Crystal  Space group  Case  Functional  Remark  Result
second transition state in the aqueous oxidation of the Si-C bond of Si(OSiH3)2(OH)-CH3 (a cluster model of a low-k organosilicate) by HO2⁻  -  3 further explicit waters, etchant at 1 mol/L, multistep oxidation; at this point: C-O forms, Si-C breaks, O-O breaks and H transfer  ωB97M-V/SMD//B3LYP-D4  probably too high, as this functional overestimates saddles with a long O-O bond  Wiberg bond order (WBO) of the silicon–carbon bond to the leaving group 0.46; q_IAO(central Si) 1.81 e; IAO charge q(C) of the leaving atom -0.76 e
amorphous Ga-Zn-O with Ga:Zn = 2:1  -  O atom (bonded to 2 Ga; to 3 Ga without the defect; 2.61 Å from the defect) at interstitial H (charge +1; as a hydroxyl; nearest metals Ga at 2.4 Å, Ga at 2.4 Å, Ga at 2.6 Å, Ga at 2.9 Å and Ga at 2.9 Å)  DFT (r2SCAN)  such values missed their lab check; a learned potential made the glass; includes a lasting rearrangement of the glass  oxygen-17 quadrupolar coupling C_Q -6.92 MHz; quadrupolar asymmetry parameter ηQ 0.43
reaction TiCpCl3(g) + 7 SiH3Cl(g) → TiSi2(s) + 5 SiCl2(g) + 5/2 C2H2(g) + 21/2 H2(g)  -  -  r²SCAN+rVV10//rev-vdW-DF2  this method missed its lab check, putting depositions too far uphill  ΔE_elec of reaction 14.63 eV; reaction free energy at 200 °C with each gas at 1 bar 7.56 eV; reaction free energy at 300 °C with each gas at 1 bar 6.26 eV; reaction free energy at 400 °C with each gas at 1 bar 4.94 eV
F-covered AlN(0001) (3 F per 4 topmost Al)  -  C atom (bonded to 3 H and Si; one of 2 alike) of intact adsorbed SiMe3(NMe2), at a coverage of 1.00/nm²  PBEsol ΔSCF on r²SCAN+rVV10 geometries  its lab check passed, but had no case like this; the slab has an unscreened polarization field; the slab's own field lowers the top's lines by roughly 0.55 eV against the substrate's; a bond of the surface opens  C 1s core ionization energy (relative to the vacuum level of the surface with no adsorbate, calibrated using one experimental peak) 289.78 eV
Mg substituting for Ti at the coincidence interface of C54 TiSi2(001) with Si-terminated 3C-SiC(111)  -  one solute atom per 0.59 nm², matched at 3:7 surface cells, rotated by 10.7°, SiC strained by 1.6% and 1%, with a the shortest axis and c the longest  RPBE  not checked against measurements; an idealized interface, with no sites tried inside the SiC  minimum segregation energy over all sites, relative to a substitutional site in bulk TiSi₂ (negative if bound) -1.17 eV
TiTaN₂  No. 141  Na_{Ta}, alloy with an ordered atomic arrangement  PBEsol on r²SCAN geometries  not checked against measurements  solution energy of Na relative to bulk Na and bulk Ta 1.13 eV
amorphous 2:3:1 indium-gallium-zinc oxide  -  O atom (bonded to 2 In and 1 Zn; 2.86 Å from the defect) at an O vacancy holding one H (charge -1; as H on metal; the missing O was bonded to 3 In; nearest metals In at 1.8 Å, In at 2.3 Å, In at 2.5 Å, Zn at 2.9 Å and Ga at 3.0 Å)  DFT (r2SCAN)  such values missed their lab check; a learned potential made the glass; metals trap two of the electrons, and in HSE06 such forms are almost never as stable as charge +1  oxygen-17 quadrupolar coupling C_Q 6.21 MHz; quadrupolar asymmetry parameter ηQ 0.11
H_i in a-In-W-O (In:W = 14:1)  -  site-averaged, Fermi level at the conduction band minimum (n-type limit), ½H₂ reference  DFT (r2SCAN)  a learned potential made the glass; not checked against measurements; single trapped electrons weren't searched, and may be lower in hybrids; some of its traps are shallow in r2SCAN, and may ionise in a larger cell  ΔEf (charge -1) 0.90 eV
reaction AlH3(N(CH3)3)* → AlH2(N(CH3)3)* + H* on Al/Cu-terminated θ-CuAl2(101)  -  -  harmonic transition-state theory on rev-vdW-DF2  this method missed its lab check on barriers; the path may not begin at the reactant's pose; it probably has a faster way to split  base-10 logarithm of the per-site reverse rate constant in s⁻¹ at 300 °C and unit coverages 8.6; base-10 logarithm of the reactive sticking coefficient at 300 °C 0.0
amorphous InGaZnO₄ network  -  reaction Ga-O + CH3OH → Ga-OCH3 + H-O of one molecule with one Ga-O bond, typical 1.86 Å bond, attacked Ga [5 O], leaving O [2 Ga, 1 In, 1 Zn, 91°, 100° and 158° to the bond]  r²SCAN+rVV10  not checked against measurements; a learned potential made the glass; other bonds change too; the search is unsure in glasses with a metal; includes a lasting rearrangement of the glass  pre-reaction complex (PRC) formation energy from the free gas molecule and the empty glass host 1.88 eV
β-Ga2O3  C2/m  C on O's site next to interstitial Ga, charge +3, at a 3-fold site of O, C1 symmetry, local vibrational mode: the only one found about its light atoms  PBEsol at r²SCAN's lattice  its lab check passed, but had no case like this  vibrational frequency in the harmonic approximation 866 cm⁻¹
sphalerite-structure ZnO:(Na,In) with 25 at.% Na and 25 at.% In relative to all cations  -  fully relaxed Zn₂₄Na₁₂In₁₂O₄₈ supercell, one special quasi-random structure  DFT-PBEsol  not checked against measurements; a structure has almost no gap, so the k-mesh may be too coarse  ΔE vs. wurtzite (B4) 42.9 meV per formula unit
Mg/W co-substituted Pca2₁ HfO₂ (Mg on 6.25% of cation sites, W on 6.25% of cation sites)  -  fully relaxed Hf₂₈Mg₂W₂O₆₄ supercell, one special quasi-random structure  r²SCAN+rVV10  not checked against measurements  a 5.223 Å; b-axis lattice constant 4.996 Å; c-axis length 5.032 Å
cubic gallium(III) arsenide  -  O_{As}-S_{As} pair, charge +1, spin 1/2, about Cs symmetry, nucleus: As with 4 Ga at 2.45 to 2.47 Å, 10.12 Å from the atom with the most spin  DD-PBE0 on HSE06 geometries  this charge is never the stable one; the isotropic part lacks core polarization  Fermi contact hyperfine constant of ⁷⁵As 7.54 MHz; ⁷⁵As anisotropic hyperfine constant b (A∥ = a + 2b) 1.80 MHz
otherwise clean AlAs(110)  -  reaction CH3* → CH2* + H* (decomposition of an adsorbed fragment; the group's H moves to a surface Al atom that is two bonds from its site, and its C atom bonds to a surface As atom that is bonded to its site) at two bonded surface atoms (Al-CH3 and As-H), 1.36 nm² cell  transition-state theory on r²SCAN+rVV10  this method missed its lab check on barriers  log₁₀ k at 400 °C (barrier crossing, k in s⁻¹) -9.3; log₁₀ k at 550 °C (barrier crossing, k in s⁻¹) -5.3; log₁₀ k at 700 °C (barrier crossing, k in s⁻¹) -2.6
monoclinic HfO2(001) between TiN(111) electrodes  -  O atom (bonded to 2 Hf at 2.15 to 2.17 Å and 3 Ti at 2.15 to 2.42 Å; 3.1 Å from the defect's centre; 1.4 Å outside the electrode's outer plane) at interstitial N (1.4 Å outside the electrode's outer plane) in a stack  PBEsol ΔSCF on r²SCAN geometries  atoms' shifts narrowly missed their lab check; one small model of the interface  O 1s BE shift vs. the same atom without the defect 0.10 eV; initial-state part of the defect-induced O 1s BE shift (same atom, with vs. without the defect) 0.08 eV; final-state (screening) contribution to the O 1s binding energy shift relative to the same atom in the defect-free structure 0.02 eV
SiO₂/Si₃N₄  -  added Al atom (bonded to 3 N at 1.84 to 1.91 Å; 2.1 Å into the amorphous Si3N4 from the interface) at a Si dangling bond (backed by three N) with Al in place of the Si (charge -1; spin moment 1 μB; 2.1 Å into the amorphous Si3N4 from the interface) in a stack  PBEsol ΔSCF on HSE06 geometries  atoms' shifts narrowly missed their lab check; one small model of the interface; the mean of any spin-split line  Al 2p peak position (binding energy, amorphous Si₃N₄ VBM at zero, calibrated to one experimental peak) 72.03 eV
low quartz (silicon dioxide)  -  Ge_{Si}-Cuᵢ pair, lowest-energy structure taken separately for each charge  HSEsol  not checked against measurements  lowest eigenvalue of the elastic dipole tensor in charge state +1, with the Fermi level at the VBM (positive for lattice expansion) 0.7 eV; middle principal elastic dipole moment at charge +1, Fermi level at VBM (sign convention: positive expands the crystal) 1.4 eV; highest elastic dipole principal value for the defect with charge +1, Fermi level at the top of the valence band (expansion positive) 3.6 eV
clean (111) surface of Cu₂O  -  surface Cu atom (bonded to 2 O; 0.7 Å below the adsorbate-free surface's top heavy atom) beside reacted SiHMe3 (split into C3H9Si (on O) and OH (with O from the slab, with no bond to the surface)), at a coverage of 0.81/nm²  PBEsol ΔSCF on r²SCAN+rVV10 geometries  its lab check passed, but had no case like this; another termination may be more stable; the surface is metastable, as it has a lower form; includes a rearrangement of the slab; its calibration, in a metal, may not carry over; other products may be lower; less sure for a transition metal in a compound  Cu 2p3/2 core ionization energy (relative to the vacuum level of the surface with no adsorbate, calibrated using one experimental peak) 937.71 eV
Al(C₂H₅)₂(acac) on Al-terminated Ni₂Al₃(101̄1)  -  acac: acetylacetonate  optB88-vdW//rev-vdW-DF2  the same calculation in rev-vdW-DF2 missed its lab check on binding energies  Gibbs free energy change on adsorption (harmonic) at 200 °C and 10 Pa -1.35 eV; Gibbs free energy change on adsorption (harmonic) at 300 °C and 10 Pa -1.02 eV; Gibbs free energy change on adsorption (harmonic) at 400 °C and 10 Pa -0.69 eV
bare (110) surface of NiAl  -  ordered monolayer of the alkyne C8H6 (R-C≡CH → RCC* + ½ H2, R = phenyl), molecular coverage 3.46 nm⁻², 2 per periodic cell  r²SCAN+rVV10 on rev-vdW-DF2 geometries  this kind of calculation missed its lab check; such changes were mostly too negative  Φ_coated − Φ_uncoated -1.66 eV
ferroelectric Pca2_1 Hf₀.₅Zr₀.₅O₂(001) film sandwiched between Ti-terminated TiN(111) electrodes under short-circuit conditions  -  t = 8 cation planes, cation-ordered alloy, rock-salt TiN strained to lattice-match the film, sharp single-domain model, P measured from the cubic fluorite phase, 1/2 O vacancies per outermost cation at the top interface, P directed away from the top interface  RPBE on r²SCAN+rVV10 geometries  not checked against measurements; the film became distorted at an interface  electric field in the film perpendicular to the interfaces (positive in the polarisation direction) -3.6 MV/cm
Al₃Hf  No. 139  D0₂₂ phase  RPBE on rescaled r²SCAN geometries  not checked against measurements  bulk ballistic G/A along [11̄1̄] (T = 300 K) 0.474 ×10¹⁵ S/m²
Hf(N(CH₃)₂)4(NH₂) adsorbate on the Hf/N-terminated HfN(100) surface  -  -  rev-vdW-DF2  -  net Bader charge of the adsorbate -1.10 e; adsorption-induced work function shift Δφ for a surface area of 1.54 nm² per adsorbate -0.13 eV; maximum harmonic vibrational wavenumber of the adsorbate 3452 cm⁻¹